Simulation summary

When LiCrF₆ (space group R3̄) is calculated with r2SCAN+U, the calculated bandgap energy is 0.76 eV.
When LiPb₂TcO₅ (space group I4mm) is calculated with vdW-DF-cx, the total magnetic moment per atom is 0.00 μB/atom.